Simulation summary

| formula | system | functional | remark | result |
|---|---|---|---|---|
| Ge-H bond cleavage of cluster GeH<sub>2</sub>(SiH<sub>3</sub>)-H (SiGe model) by HF(aq) with H<sub>3</sub>O⁺(aq) | 3 additional explicit water molecules, 1 M preassociated etchant, direct pathway without adduct formation | LC-ωPBE-D3(BJ)/SMD//B3LYP-D4 | this method missed its lab check; ωB97M-V's barriers for Ge and SiGe are far above those from measured etch rates | effective activation Gibbs energy at 25 °C (maximum rise above the lowest preceding minimum, reactants included) 138.5 kJ/mol; base-10 logarithm of the per-bond Eyring rate in s⁻¹ at 25 °C and a pre-associated etchant concentration of 1 mol L⁻¹ -11.5 |
| the aqueous cleavage of the Si-Si bond of Si(OH)-Si at a corner of a ten-atom cage cut from silicon and capped with H, as on a (111) face (a cluster model of silicon) by HF with H3O⁺ | 3 further explicit waters, etchant at 1 mol/L, its parts already together, an alternative to the lowest path found, associative path | r2SCAN-D4/SMD//B3LYP-D4 | this method missed its lab check | effective activation Gibbs energy at 25 °C (maximum rise above the lowest preceding minimum, reactants included) 111.3 kJ/mol |
| Si-Si bond cleavage in Si(SiH<sub>3</sub>)<sub>2</sub>(OH)-SiH<sub>3</sub> (a cluster model of silicon) by NH<sub>3</sub> in aqueous solution | 3 additional explicit water molecules, 1 M etchant, direct pathway without an adduct, not the lowest path found | ωB97M-V/SMD//B3LYP-D4 | this method missed its lab check | effective activation Gibbs energy at 25 °C (maximum rise above the lowest preceding minimum, reactants included) 117.5 kJ/mol |
| the aqueous cleavage of the Si-O bond of SiF3-OTi(OH)3 (a cluster model of a silicate of Ti) by F⁻ | 3 further explicit waters, etchant at 1 mol/L, associative path | ωB97M-V/SMD//B3LYP-D4 | this method missed its lab check; the metal has fewer neighbors than in many solids, so may react far more easily than its film; the metal may hold too few waters; forms with a further bridge, which can be much lower, were left out | effective activation Gibbs energy at 25 °C (maximum rise above the lowest preceding minimum, reactants included) 41.9 kJ/mol; per-bond log10 TST rate (rate in s⁻¹) for 1 M etchant at T = 25 °C 5.5 |